Simulation summary

Task: estimate the DFT (LDA) result for Au2Cu [No. 139].
Answer: density of states within about 0.2 eV of the Fermi level 0.262 states/eV per atom and mean Fermi velocity 10.71 10⁵ m/s

Task: estimate the DFT (r2SCAN) result for PdAl2 [Fm-3m] (+1.2% biaxial strain in the (001) plane).
Answer: density of states within about 0.2 eV of the Fermi level 0.370 states/eV per atom, mean Fermi velocity 11.01 10⁵ m/s, energy relative to the unstrained cell 2.410 meV/atom and mean in-plane stress, positive in tension 1.834 GPa

Q: What does AM05 give for ScAgAl [P-6m2]?
A: The density of states within about 0.2 eV of the Fermi level is 0.784 states/eV per atom and the mean Fermi velocity is 4.105 10⁵ m/s.

Task: estimate the MS-PBEl result for Pt5AlGa [P4/mmm].
Answer: density of states within about 0.2 eV of the Fermi level 0.687 states/eV per atom

Task: estimate the AM05 result for YAlGe [No. 63].
Answer: density of states within about 0.2 eV of the Fermi level 0.294 states/eV per atom

Q: What does hybrid DFT (HSE06) give for SrZn [No. 63]?
A: The density of states within about 0.2 eV of the Fermi level is 0.705 states/eV per atom and the mean Fermi velocity is 5.082 10⁵ m/s.

Task: estimate the DFT-PBEsol result for VTiSi [P4/nmm].
Answer: density of states within about 0.2 eV of the Fermi level 0.763 states/eV per atom, shear modulus (Hill average) 55.14 GPa, Young's modulus (Hill average) 148.5 GPa, elastic constant C11 195.6 GPa, elastic constant C12 172.7 GPa and elastic constant C13 93.35 GPa

Q: What does r2SCAN+SOC give for SnGe2C [No. 160] ((0001) biaxial strain, ε = -1%)?
A: The density of states within about 0.2 eV of the Fermi level is 0.044 states/eV per atom.